Task: estimate the r2SCAN result for the iron aluminum silicide FeAlSi (I4mm, no. 107).
Answer: density of electronic states at εF 0.18 per eV per atom

Q: What does r2SCAN give for NbMnAl2 intermetallic (P4/mmm, no. 123)?
A: The density of electronic states at εF is 0.44 per eV per atom.

Task: estimate the r2SCAN result for the platinum indium boride Pt6In5B2 (P-62m, no. 189).
Answer: density of electronic states at εF 0.21 per eV per atom

Q: What does r2SCAN give for Sr2PtGa3 intermetallic (P63/mmc, no. 194)?
A: The density of electronic states at εF is 0.31 per eV per atom.

Q: What does r2SCAN give for La2PdAu3Ge4 (P-4m2)?
A: The density of electronic states at εF is 0.44 per eV per atom.

Q: What does r2SCAN give for La3NiIr intermetallic (C2/m, no. 12)?
A: The density of electronic states at εF is 0.73 per eV per atom.

Task: estimate the r2SCAN result for La2RuRh3Si4 (P-4m2).
Answer: density of electronic states at εF 0.37 per eV per atom

Q: What does r2SCAN give for Mg4Rh3Ag intermetallic (I4/mmm, no. 139)?
A: The density of electronic states at εF is 0.29 per eV per atom.

Task: estimate the r2SCAN result for LaYNi2 intermetallic (Amm2, no. 38).
Answer: density of electronic states at εF 0.69 per eV per atom

Q: What does r2SCAN give for MgCu3Zn3 (P63/m)?
A: The density of electronic states at εF is 0.27 per eV per atom.

Q: What does r2SCAN give for CoCuSb (P4/nmm)?
A: The density of electronic states at εF is 0.35 per eV per atom.

Q: What does r2SCAN give for WMo3 intermetallic (R-3m, no. 166)?
A: The density of electronic states at εF is 0.50 per eV per atom.

Task: estimate the r2SCAN result for the lanthanum aluminum silicide LaAlSi2 (P-3m1, no. 164).
Answer: density of electronic states at εF 0.29 per eV per atom

Task: estimate the r2SCAN result for TaNbPd2 intermetallic (Pmmm, no. 47).
Answer: density of electronic states at εF 0.77 per eV per atom

Task: estimate the r2SCAN result for La6Mg23Ru (Fm-3m).
Answer: density of electronic states at εF 0.66 per eV per atom

Q: What does r2SCAN give for the calcium platinum gallium germanide Ca2Pt4GaGe3 (P-4m2, no. 115)?
A: The density of electronic states at εF is 0.51 per eV per atom.

Task: estimate the r2SCAN result for the magnesium hafnium zirconium nitride MgHf2ZrN (P4/mmm, no. 123).
Answer: density of electronic states at εF 0.57 per eV per atom

Q: What does r2SCAN give for the tantalum aluminum carbide Ta3Al2C (P4132, no. 213)?
A: The density of electronic states at εF is 0.28 per eV per atom.

Task: estimate the r2SCAN result for Li4Pt intermetallic (I4/m, no. 87).
Answer: density of electronic states at εF 0.25 per eV per atom

Task: estimate the r2SCAN result for the hafnium rhodium antimonide Hf6RhSb2 (P-62m, no. 189).
Answer: density of electronic states at εF 0.51 per eV per atom

Q: What does r2SCAN give for Sr3Pd2Ag7 intermetallic (R-3m, no. 166)?
A: The density of electronic states at εF is 0.44 per eV per atom.

Q: What does r2SCAN give for La11Pd4Ag9 intermetallic (Cmmm, no. 65)?
A: The density of electronic states at εF is 0.79 per eV per atom.

Q: What does r2SCAN give for Sc2Mg2IrIn6 (P4/mmm)?
A: The density of electronic states at εF is 0.33 per eV per atom.

Task: estimate the r2SCAN result for Ca3Ge2Si2 (Immm, no. 71).
Answer: density of electronic states at εF 0.47 per eV per atom